Se for Si in the film (site 20, with 6 Ti and 1 Si as neighbours) at a contact of amorphous Ti0.50(Si,Ge)0.50 on Si0.5Ge0.5, wide sample 9 was studied in r2SCAN (VASP, relaxed), where its dopant segregation energy referenced to the bulk equals -2.33 eV, its electron injection barrier shift equals -0.0156 eV and its ΔV on dopant incorporation equals 1.71 Å3. Within PET-MAD (a learned potential), a Σ5(310) grain boundary in Mo with O in hole 3 and C for its roomy atom is found to have a segregation energy normalized by the number of defects of -1.82 eV, an interfacial energy of the grain boundary of -2.06 J/m² and a grain boundary expansion of 0.973 angstrom. Within HSE06 + SOC, a substitutional phosphorus impurity at the a-Ti₀.₅₀(Si,Ge)0.50-on-Si₀.₅Ge₀.₅ contact (sample 11, atomic plane 2, Si site 2, first shell of 3 Ge and 1 Si) is found to have a dopant segregation energy referenced to the bulk of -0.576 eV and an electron injection barrier shift of -0.816 eV. Within r2SCAN (VASP, on a learned potential's structure, coarse mesh), a Ru (101̄4) GB with C segregated to interstices 1 and 3 and O to interstice 2 is found to have a segregation energy normalized by the number of defects of -1.25 eV and an interfacial energy of the grain boundary of -0.265 J/m². a Σ17(334) grain boundary in Mo with its roomy atom taken out and its tight atom taken out, in a 2-fold cell was studied in PET-MAD (a learned potential), where its segregation energy normalized by the number of defects equals -1.04 eV and its grain boundary expansion equals 0.312 angstrom. O* on strained Be(0001) (ε = -2.6%) was studied in r2SCAN (our DFT code, free layers: 2, k points: 12, layers: 4), where its Ead of O at 1/4 ML coverage equals -3.83 eV, its energy of adsorption of additional oxygen from 1/4 up to 1/2 monolayer coverage equals -3.41 eV, its differential adsorption energy of oxygen on going from 1/2 to 1 monolayer equals -0.565 eV and its ΔΦ at 1/4 ML equals 0.26 eV. Within HSE, Ne hopping along O-Si⁴⁺-O at a Si(001)/SiO2 interface, model B (around 16: Si-O-Si 143° and 152°) at +2.0% strain with charge +1 is found to have a defect formation energy E_form (atom referenced to its energy in c-Si, reference host in the same charge state) of -2.74 eV and a diffusion barrier of 0.221 eV. Within PET-MAD (a learned potential), N hopping along Si¹⁺-B(for O)-Si³⁺ at a Si(001)/SiO2 interface, model B (across 31: Si-O-Si 167°) at +7.0% strain is found to have a total-energy change for the migration step of -0.806 eV and a diffusion barrier of 2.57 eV. the Σ = 11 (113) boundary in copper with sulfur segregated to the large-volume substitutional site in a supercell 4 times the base cell was studied in LDA (SIESTA, on a learned potential's structure, single-ζ), where its area-specific resistance equals 0.3933 fΩ m². Within r2SCAN (our DFT code, on a learned potential's structure, lead ang: 30, transmission mesh ang: 130), a (213̄0)-plane grain boundary in elemental Ru is found to have an area-specific resistance of 0.5763 fΩ m². Within the mean of r2SCAN and BEEF-vdW, O* on strained Sc(0001) (ε = -2.5%) is found to have an Ead of O at 1/4 ML coverage of -6.36 eV, an energy of adsorption of additional oxygen from 1/4 up to 1/2 monolayer coverage of -6.37 eV, a differential adsorption energy of oxygen on going from 1/2 to 1 monolayer of -6.39 eV, a ΔΦ at 1/4 ML of 0.03 eV and an energy of surface–subsurface layer interchange in the presence of chemisorbed O of 0.00 eV atom⁻¹. Within OrbMol (a learned potential, on PBE0 structures), H₃Si–SiH₃ bond insertion by P(OH) is found to have a barrier to insertion of 37.00 kJ/mol, a ΔE_rxn of -242.68 kJ/mol and a singlet–triplet gap of the inserting species of -30.67 kJ/mol. Si migration along O-Si⁴⁺-O at the Si(001)/SiO₂ interface under +0.7% strain (model A, around site 28, Si-O-Si angles 148° and 148°) was studied in HSE06 (CP2K, on relaxed structures, mesh: 1), where its total-energy change for the migration step equals -0.321 eV and its diffusion barrier equals 1.72 eV. Sn in a void on the film side of the a-Ti₀.₃₃Si₀.₆₇/Si interface (sample 1, site 1, coordinated by 2 Ti and 8 Si) was studied in PET-MAD (a learned potential, unrelaxed), where its dopant segregation energy referenced to the bulk equals 3.60 eV. Within PET-MAD (a learned potential, unrelaxed), a-Ti₀.₅₀Si₀.₅₀/Si interface model 3 with In_Si in plane 3 (site 4, 4 Si in the first shell) is found to have a dopant segregation energy referenced to the bulk of -0.57 eV. Within PET-MAD (a learned potential, unrelaxed), B in a void of the film (site 3, with 1 Ti and 5 Si as neighbours) at a contact of amorphous Ti0.50Si0.50 on Si, sample 11 is found to have a dopant segregation energy referenced to the bulk of -0.623 eV. a Σ3 twist (110) grain boundary in Cu, second form, with its roomy atom taken out, in a 2-fold cell was studied in PET-MAD (a learned potential), where its segregation energy normalized by the number of defects equals -0.18 eV, its interfacial energy of the grain boundary equals 1.08 J/m² and its grain boundary expansion equals 0.333 angstrom. Within PET-MAD (a learned potential), a Σ9(114) grain boundary in W with H at interstitial site 1 and C at interstitial site 3 is found to have a segregation energy normalized by the number of defects of -1.74 eV and a grain boundary expansion of 0.506 angstrom. Within PET-MAD (a learned potential), B migration along the Si⁰–Si²⁺–O path at the Si(001)/SiO₂ interface (model B, entry 20, Si–Si bond length 2.36 Å, Si–O–Si bond angle 142°) is found to have a total-energy change for the migration step of -0.499 eV and a diffusion barrier of 1.10 eV. Within r²SCAN, a substitutional gallium impurity at the a-Ti₀.₃₃(Si,Ge)0.67-on-Si₀.₅Ge₀.₅ contact (sample 2, atomic plane 4, Si site 1, first shell of 1 Ge and 3 Si) is found to have a ΔV on dopant incorporation of 0.474 Å3, a residual ΔE after dopant removal of -0.00049 eV and a magnitude of the residual volume change ΔV_res after dopant removal of 0.023 Å3. substitutional B on Ge site 3 of plane 3, with 2 Ge and 2 Si nearest neighbors, in sample 6 of an amorphous Ti₀.₅₀(Si,Ge)0.50 contact to Si₀.₅Ge₀.₅ was studied in PET-MAD (a learned potential, unrelaxed), where its dopant segregation energy referenced to the bulk equals 0.186 eV. a Σ11(332) GB in Mo with interstitial S (site 3) and substitutional O (compressed site) was studied in PET-MAD (a learned potential), where its segregation energy normalized by the number of defects equals -1.99 eV and its grain boundary expansion equals 0.985 angstrom. Within r2SCAN (VASP, on a learned potential's structure), C hopping along NH(for O)-Ge(for Si⁴⁺)-NH(for O) at a Si(001)/SiO2 interface, model A (around 4: Si-O-Si 126° and 162°) at -3.0% strain is found to have a total-energy change for the migration step of 1.59 eV and a diffusion barrier of 3.49 eV. Within r²SCAN, a-Ti₀.₃₃Si₀.₆₇/Si interface model 1 with Ga_Si in plane 4 (site 1, 4 Si in the first shell) is found to have a ΔV on dopant incorporation of -0.508 Å3, a residual ΔE after dopant removal of 0.00052 eV and a magnitude of the residual volume change ΔV_res after dopant removal of 0.25 Å3. Within PET-MAD (a learned potential, grain ang: 18, relaxed ang: 13), the P-doped Ir Σ9(221) grain boundary (interstitial site 1) is found to have a segregation energy normalized by the number of defects of -1.30 eV and a grain boundary expansion of 0.654 angstrom. Within the mean of r2SCAN and BEEF-vdW, oxygen on a monolayer of Ru on Rh on Ru(0001) at +2% strain is found to have an Ead of O at 1/4 ML coverage of -2.98 eV, an energy of adsorption of additional oxygen from 1/4 up to 1/2 monolayer coverage of -2.51 eV, a differential adsorption energy of oxygen on going from 1/2 to 1 monolayer of -1.90 eV, a ΔΦ at 1/4 ML of 0.21 eV, a perpendicular O vibrational frequency at 1/4 ML of 446 cm-1 and an energy of surface–subsurface layer interchange in the presence of chemisorbed O of 0.039 eV atom⁻¹. B hopping along Si³⁺-O-Ge(for Si⁴⁺) at a Si(110)/SiO2 interface, model E (across 2: Si-O-Si 121°) was studied in HSE, where its formation energy with the atom's chemical potential taken in crystalline Si equals 2.56 eV and its total-energy change for the migration step equals -0.923 eV. Within CCSD(T) (PySCF, jul-cc-pV(D+d)Z), H₃Si–SiH₃ bond insertion by Ga(SiH₃) is found to have a barrier to insertion of 80.18 kJ/mol and a singlet–triplet gap of the inserting species of 150.44 kJ/mol. Within the mean of r2SCAN and BEEF-vdW, atomic oxygen on the Tc monolayer supported on Au(111) is found to have an Ead of O at 1/4 ML coverage of -4.20 eV, an energy of adsorption of additional oxygen from 1/4 up to 1/2 monolayer coverage of -4.23 eV, a differential adsorption energy of oxygen on going from 1/2 to 1 monolayer of -3.21 eV, a perpendicular O vibrational frequency at 1/4 ML of 393 cm-1 and an energy of surface–subsurface layer interchange in the presence of chemisorbed O of 1.4 eV atom⁻¹. Si migration along the O–Sn–O pathway (Sn substituted for Si⁴⁺) at the Si(110)/SiO₂ interface (model B, around site 9, Si–O–Si angles of 130° and 122°) was studied in r2SCAN (VASP, relaxed), where its formation energy with the atom's chemical potential taken in crystalline Si equals -1.07 eV and its total-energy change for the migration step equals 1.35 eV. a Σ7(123) grain boundary in Ir, second form was studied in PET-MAD (a learned potential), where its interfacial energy of the grain boundary equals 1.73 J/m² and its grain boundary expansion equals 0.388 angstrom. Within HSE, O hopping along Si²⁺-BH(for O)-Si⁴⁺ at a thick Si(001)/SiO2 interface, model F (across 25: Si-O-Si 159°) at +2.5% strain is found to have a total-energy change for the migration step of -0.286 eV and a diffusion barrier of 3.37 eV.